{"formula": "second transition state in the aqueous cleavage of the Si-N bond of Si(NHSiH3)2(OH)-NHSiH3 (a cluster model of silicon nitride) by OH⁻ with N(CH3)4⁺", "case": "3 further explicit waters, etchant at 1 mol/L, its parts already together, associative path; at this point: H transfer", "xc": "ωB97M-V/SMD//B3LYP-D4", "Wiberg bond index of the Si–N bond to the leaving group": 0.48, "net atomic charge of the silicon centre from intrinsic atomic orbitals [e]": 1.73, "charge of the departing N atom in the intrinsic atomic orbital basis [e]": -1.04}
{"formula": "clean Mo(110) surface", "case": "reaction [C8H17S]* + Mo(CO)6 → [C8H17S]Mo(CO)5* + CO at a full inhibitor layer of 1-octanethiol (bound by OctSH → C8H17S* + ½ H2; 5.9 per nm²), simulation cell cross-section 1.54 nm²", "xc": "rev-vdW-DF2//r2SCAN+rVV10", "remark": "not checked against measurements; a higher saddle may lie on the way; from a constrained structure, not a true saddle; the top may be a constrained point on the way into the layer", "ΔETS (vs. separated reactants) [eV]": 3.25}
{"formula": "single Y atom on a pristine 2D GaS sheet, one monolayer thick and freestanding", "xc": "RPBE on r2SCAN+rVV10 geometries", "remark": "the same calculation in r2SCAN+rVV10 missed its lab check", "energy at the penetration transition state, referenced to the free atom [eV]": -0.63}
{"formula": "Zn substituting for Sc at the Σ5 (210)[001] symmetric tilt grain boundary in L12 Al3Sc", "case": "2.68 solute atoms per nm²", "xc": "LAK + Landauer transport", "remark": "the same calculation in r2SCAN missed its lab check on pure metals' clean boundaries; may not be converged", "ΔγGB (specific resistance change from the clean GB) [fΩ m²]": 0.56, "AR [fΩ m²]": 2.12, "average reflection probability R [%]": 54.9, "conductance per area from the Landauer formula [×10¹⁵ S/m²]": 0.2590}
{"formula": "H2O2 oxidation of the Ge–Ge linkage of Ge(GeH3)F2-GeH3 (a molecular model of germanium) in water", "case": "stepwise oxidation mechanism, 3 additional explicit waters, etchant concentration 1 mol/L", "xc": "LC-ωPBE-D3(BJ)/SMD//B3LYP-D4", "remark": "this method missed its lab check; the change with temperature is unreliable; ωB97M-V's barriers for Ge and SiGe are far above those from measured etch rates", "log10 of the per-bond transition state theory rate in s⁻¹ at 80 °C in 1 M etchant": -9.5}
{"formula": "EtSH adsorbed on hydroxylated monoclinic HfO2(001), with 7.6 bridging OH per nm²", "case": "molecular adsorbate, areal density 0.95 nm⁻²", "xc": "r2SCAN+rVV10", "remark": "not checked against measurements", "adsorption energy, defined as E(adsorbate/surface) − E(surface) − E(free adsorbate) [eV]": -0.93}
{"formula": "InGaZnO4 quenched into the amorphous state at 3 K ps⁻¹", "case": "O atom (bonded to 3 In and 1 Ga at 1.86 to 2.31 Å), sample 1, generated by quenching, no defect introduced", "xc": "r2SCAN", "remark": "such values missed their lab check; a learned potential made the glass", "electric quadrupole coupling constant C_Q of the O-17 nucleus [MHz]": -1.88, "electric field gradient asymmetry parameter": 0.55}
{"formula": "V_O + 2 H near the amorphous SiO2/amorphous InGaZnO4 interface, model 2", "case": "z = 3.2 Å into amorphous InGaZnO4, with z = 0 at interface 1", "xc": "HSE06", "remark": "one site in one model; one charge is only metastable; the passivant doesn't stay bonded at the defect; the defect moves or rebonds away from this site; includes a wider rearrangement of the stack; an unsure charge correction; its depth differs with its charge; this method missed its lab check", "Et − Ev (+4/+3), a-InGaZnO4 [eV]": 3.67}
{"formula": "one nickel atom on an unsupported, defect-free monolayer of 1T-SnS2", "case": "at the highest point of the minimum-energy path through the sheet", "xc": "r2SCAN+rVV10", "vertical distance from the sheet midplane [Å]": 0.27, "Bader partial charge of nickel [e]": 0.08, "site-projected moment of Ni (Hirshfeld scheme) [Bohr magnetons]": 0.00, "net spin magnetization [Bohr magnetons]": 0, "shortest Ni–S interatomic distance [Å]": 2.03, "shortest Ni–Sn interatomic distance [Å]": 2.36}
{"formula": "Nb2N", "sg": "P-31m", "case": "interstitial Mo", "xc": "PBEsol on r2SCAN geometries", "remark": "not checked against measurements; a lower, disordered structure isn't counted", "dissolution energy of Mo, referenced to bulk Mo [eV]": 6.72}
{"formula": "amorphous SiOCN with 11% H (modelled as Si40O40N18C10H14)", "case": "one He atom, at one cell's lowest site, centred 2.88 Å from the nearest atom of the undisturbed glass, closest contact He to H 2.87 Å, at rest", "xc": "r2SCAN+rVV10", "remark": "the glass is a bond-switching model", "ω_harm of the guest (highest mode, fixed host) [cm⁻¹]": 70}
{"formula": "Ir", "sg": "Fm-3m", "case": "B migration by the interstitial mechanism", "xc": "r2SCAN + harmonic transition-state theory", "remark": "this method missed its lab check on diffusivities", "base-10 logarithm of the diffusivity D (m²/s) at 100 °C": -37.9, "base-10 logarithm of the diffusivity D (m²/s) at 400 °C": -23.7, "base-10 logarithm of the diffusivity D (m²/s) at 800 °C": -17.1, "effective activation energy of diffusivity, −kB d(ln D)/d(1/T), at 400 °C [eV]": 2.36, "base-10 logarithm of the Arrhenius prefactor for diffusion in m²/s at 400 °C": -6.0}
{"formula": "gas-phase reaction Al(iPr-amd)I2 → Al(CH3)I2 + CH3CH(CH3)NCNCH(CH3)CH3", "case": "iPr-amd: N,N'-diisopropylacetamidinate", "xc": "transition-state theory on ωB97M-V//PBE0-D3(BJ) with Lindemann falloff", "remark": "this method missed its lab check on main-group rates; the saddle lies below the separated products; a bond opens before this saddle, over an unknown barrier", "lg(k_upper / s⁻¹) at 300 °C, 100 Pa of N2": -10.1}
{"formula": "SiH2SiH2 on Si-terminated Mo3Si(110)", "xc": "rev-vdW-DF2", "net atoms-in-molecules (AIM) charge of the adsorbate [e]": -0.41, "adsorption-induced work function shift Δφ for a surface area of 1.35 nm² per adsorbate [eV]": -0.23, "top harmonic vibrational frequency of the adsorbed species [cm⁻¹]": 2137}
{"formula": "hydroxyl-terminated α-Al2O3(0001), 15.3 bridging OH per nm²", "case": "reaction (O)2Al(OiPr)* + H2O → (O)2Al(OH)* + iPrOH (co-reactant's ligand exchange; following O-H* + AlMe2(OiPr) → O-AlMe(OiPr)* + CH4 and then O-H* + O-AlMe(OiPr)* → (O)2Al(OiPr)* + CH4; the grafted Al is bonded to one Al, two O and one OH of the surface), periodic surface cell, 1.37 nm²", "xc": "ωB97M-V//r2SCAN+rVV10", "remark": "r2SCAN+rVV10 missed its lab check on barriers", "activation energy with respect to the adsorbed reactant [eV]": 0.69, "relative energy of the transition state (zero = separated reactants) [eV]": -0.05, "reverse reaction barrier relative to the adsorbed product state [eV]": 0.51, "overall activation energy, largest rise from any state to a later one, with desorption included [eV]": 0.93}
{"formula": "gallium sesquioxide", "sg": "C2/m, No. 12", "case": "beta gallium oxide type, a longest, b shortest, beta = 104 deg, shear loading on (100) parallel to [001], all other strains free to relax", "xc": "r2SCAN", "true shear stress τ at γ = 21% [GPa]": 16.4, "true shear stress τ at γ = 21.9% [GPa]": 16.4, "true shear stress τ at γ = 22.3% [GPa]": 16.2}
{"formula": "H-precovered 4H-SiC(0001) surface with bilayer steps, bare only where the reaction needs open sites", "case": "reaction SiH2Cl* + H* → SiH2* + HCl(g) (elimination from an adsorbed fragment; the group's Cl leaves with the other site's H, and its Si atom bonds to that site) at an atom of a step's edge and a top atom bonded to it (C-SiH2Cl and Si-H), periodic surface cell, 2.62 nm²", "xc": "ωB97M-V//r2SCAN+rVV10", "remark": "not checked against measurements", "ΔE‡ (from the start of the path) [eV]": 3.21, "reverse reaction barrier relative to the adsorbed product state [eV]": 0.51}
{"formula": "a single Cu adatom on Cu(100) under 3% of biaxial tension", "xc": "transition-state theory on RPBE with r2SCAN+rVV10's prefactor", "remark": "not checked against measurements; the prefactor is assumed, and may be tenfold off", "per-path rate constant for adatom exchange with a surface atom at 25 °C [s⁻¹]": 4800, "per-path rate constant for adatom exchange with a surface atom at 100 °C [s⁻¹]": 300000, "per-path rate constant for adatom exchange with a surface atom at 250 °C [s⁻¹]": 3.3e+07, "per-path rate constant for adatom exchange with a surface atom at 400 °C [s⁻¹]": 4.4e+08}
{"formula": "Mo–Ta pair (neutral atoms, isolated)", "case": "lowest-energy state found, with respect to the isolated atoms", "xc": "scalar-relativistic Hartree-Fock", "remark": "not checked against measurements", "potential energy of interaction with the atoms 0.35 Å apart [eV]": 10268.7, "potential energy of interaction with the atoms 0.4 Å apart [eV]": 7036.6, "potential energy of interaction with the atoms 0.45 Å apart [eV]": 4926.8, "potential energy of interaction with the atoms 0.5 Å apart [eV]": 3462.5, "potential energy of interaction with the atoms 0.6 Å apart [eV]": 1821.5, "potential energy of interaction with the atoms 0.7 Å apart [eV]": 1036.4}
{"formula": "alpha-gallium mononitride", "case": "N self-interstitial, charge +1, spin 1, about Cs symmetry, nucleus: Ga with 4 N at 1.92 to 1.95 Å, 4.58 Å from the atom with the most spin, mean of 2 alike", "xc": "DD-PBE0 on HSE06 geometries", "remark": "the isotropic part lacks core polarization", "Fermi contact term for ⁶⁹Ga [MHz]": 6.96, "anisotropic part (A∥ − a_iso)/2 of the ⁶⁹Ga hyperfine interaction [MHz]": 0.92}
{"formula": "nitrided SiO2 on the polar faces of 4H-SiC", "case": "O atom (bonded to 2 Si at 1.66 Å with an angle of 118°; 2.6 Å from the defect's centre; 0.9 Å into the amorphous SiO2 from the interface at the Si face (0001) of 4H-SiC) at an O vacancy (charge 0; 0.9 Å into the amorphous SiO2 from the interface at the Si face (0001) of 4H-SiC) in a stack", "xc": "r2SCAN ΔSCF on HSE06 geometries", "remark": "atoms' shifts narrowly missed their lab check; one small model of the interface", "O 1s chemical shift from the average binding energy in the bulk-like region of the amorphous SiO2 in the absence of the defect [eV]": -0.91}
{"formula": "polar orthorhombic (Pca21) Hf0.5Zr0.5O2 with Tb on 12.5% of the cation sites and compensating vacancies on 3.12% of the O sites", "case": "stress-free, one quasi-random Hf14Zr14Tb4O62 cell", "xc": "r2SCAN+rVV10", "mean static k value at fixed strain": 24.2, "static dielectric constant along the long a axis at fixed strain": 20.6, "strain-clamped static dielectric constant εbb": 24.2, "εcc(0) at fixed strain, c being the polar axis": 27.8}
{"formula": "alpha-AlF3(11-20)", "case": "reaction Al* + 3 F* + Hhfac(g) → Al vacancy + AlF2(hfac)(g) + HF(g) at a top Al atom (originally bonded to 5 F), 1.39 nm^2 surface supercell", "xc": "RPBE//r2SCAN+rVV10", "remark": "r2SCAN+rVV10 missed its lab check on which materials etch", "overall reaction energy per removed atom [eV]": 1.58}
{"formula": "N on O's site in amorphous In-Zn oxide (In:Zn = 1:1)", "case": "at an O site originally bonded to Zn at 1.92 Å, Zn at 1.96 Å, Zn at 2.04 Å, In at 2.21 Å, Fermi level at the conduction band minimum, against ½N2 and ½O2", "xc": "HSE06", "remark": "a learned potential made the glass; not checked against measurements, and a related check on crystals missed; one site in one model; includes a lasting rearrangement of the glass", "formation energy in charge state +1 [eV]": 4.52}
{"formula": "Nb", "sg": "Im-3m", "case": "free-standing 0.75 nm diameter [111] nanowire, 7 atoms per repeat", "xc": "r2SCAN", "remark": "magnetic here, unlike the bulk, perhaps spuriously", "mean relative bond-length change Δd/d0 on relaxing the ideal bulk-truncated structure [%]": -3.7, "maximum wire width measured from nucleus to nucleus [Å]": 5.1}
{"formula": "a-In-Ga-O (cation ratio In:Ga = 1:1)", "case": "In atom (bonded to 5 O at 2.07 to 2.27 Å), sample 3, generated by quenching, no defect introduced", "xc": "r2SCAN with semicore states", "remark": "such values missed their lab check, which had only other elements; a learned potential made the glass", "C_Q(¹¹⁵In) [MHz]": -161}
{"formula": "amorphous mixed oxide of indium, gallium and zinc in the atomic proportions 10:1:1", "case": "O atom (bonded to 3 In at 2.08 to 2.19 Å), sample 3, generated by quenching, no defect introduced", "xc": "r2SCAN with semicore states", "remark": "such values missed their lab check; a learned potential made the glass", "electric quadrupole coupling constant C_Q of the O-17 nucleus [MHz]": 5.83}
{"formula": "Ge–O bond cleavage in GeH2(GeH3)–OH (germanium cluster model) by H3PO4 in aqueous solution", "case": "3 additional explicit H₂O, etchant at 1 mol L⁻¹, associative reaction path", "xc": "ωB97M-V/C-PCM//B3LYP-D4", "remark": "this method missed its lab check; the change with temperature is unreliable", "log10 of the per-bond transition state theory rate in s⁻¹ at 80 °C in 1 M etchant": 3.3, "log10 of the per-bond transition state theory rate in s⁻¹ at 160 °C in 1 M etchant": 3.4}
{"formula": "hydroxylated α-cristobalite SiO2(101) with 4.9 single silanols per nm²", "case": "reaction O-SiH(NMe2)2* + H → O-Si(NMe2)2* + H2 (hydrogen abstraction by a radical; following O-H* + SiH(NMe2)3 → O-SiH(NMe2)2* + HNMe2; the grafted Si is bonded to one O of the surface), periodic surface cell, 1.63 nm²", "xc": "transition-state theory on ωB97M-V//r2SCAN+rVV10", "remark": "not checked against measurements", "log10 of the reaction rate per free site in s⁻¹ from the gas at 1 Torr and 100 °C": 3.3, "log10 of the reaction rate per free site in s⁻¹ from the gas at 1 Torr and 200 °C": 3.9, "log10 of the reaction rate per free site in s⁻¹ from the gas at 1 Torr and 300 °C": 4.3, "log10 of the reaction rate per free site in s⁻¹ from the gas at 1 Torr and 400 °C": 4.5}
{"formula": "perovskite cell of 4 SrTiO3 units with 1 of its titanium atoms replaced by hafnium", "case": "commensurately strained (001) thin film on SrMoO3, film space group P1", "xc": "PBEsol", "remark": "not checked against measurements; for one orientation of the dopants", "calculated VBM–CBM gap [eV]": 2.41}
{"formula": "the reaction cyclo[CCHCHCHCHCH]* → cyclo[CCCHCHCHCH]* + H* on Al-terminated RuAl(100)", "xc": "optB88-vdW//rev-vdW-DF2", "remark": "not checked against measurements", "energy of reaction with all species adsorbed separately [eV]": 0.23}
{"formula": "zirconium trialuminide", "sg": "I4/mmm, No. 139", "case": "random distribution of interstitial oxygen, tetragonal D0_23, ratio of defects to lattice sites 5.8:100, frozen lattice, mean over directions", "xc": "LDA + Kubo-Greenwood on PBEsol geometries", "remark": "not checked against measurements", "residual resistivity ρ0 [μΩ cm]": 140, "specific residual resistivity of the defects ρ0/c [μΩ cm per % of sites]": 24}